Calculated properties

InGaO₃ in Cmc2₁ was studied in LAK, where its orientationally averaged effective hole mass (harmonic average) equals 1.666 m_0.

Within AM05, Ga2Al4P3Sb3 in P-4m2 (P-4m2 order with 22% unlike pairs) is found to have an orientationally averaged effective hole mass (harmonic average) of 0.186 m_0.

montroydite (mercuric oxide) (under uniaxial strain of -0.8% in the [010] direction) was studied in r2SCAN+D3(BJ) (remark: doubtful), where its orientationally averaged effective hole mass (harmonic average) equals 1.244 m_0.

Within r2SCAN+D3(BJ), ZrSn₂S₆ in R-3 is found to have an orientationally averaged effective hole mass (harmonic average) of 0.731 m_0.

Within r2SCAN-L, Li₃BiO₄ in I-42m is found to have an orientationally averaged effective hole mass (harmonic average) of 1.256 m_0.

Within MS-PBEl, SrHOCl in P6₃mc ((11-20) plane strained biaxially by +0.75%) (remark: doubtful) is found to have an orientationally averaged effective hole mass (harmonic average) of 4.775 m_0.

Within rev-vdW-DF2, S in P3221 (remark: doubtful: it relaxed to a cell whose proportions differ from the given one's by over 8%) is found to have an orientationally averaged effective hole mass (harmonic average) of 1.540 m_0.

Within HSE06+D3(BJ), C₁₄H₁₈Br₂N₂Pd in P-1 (pressure: 6 GPa) (remark: doubtful) is found to have an orientationally averaged effective hole mass (harmonic average) of 3.640 m_0.

Within r2SCAN, Mg₂HgS₂Te in I-4m2 is found to have an orientationally averaged effective hole mass (harmonic average) of 0.731 m_0.

Within PBEsol, double perovskite Sr₂CoNbO₆ in Fm-3m (remark: doubtful) is found to have an orientationally averaged effective hole mass (harmonic average) of 2.915 m_0.

lead tetrafluoride in C2/c was studied in LDA (remark: doubtful), where its orientationally averaged effective hole mass (harmonic average) equals 2.643 m_0.

LuBiO₄ in I4₁/a was studied in BEEF-vdW, where its orientationally averaged effective hole mass (harmonic average) equals 2.706 m_0.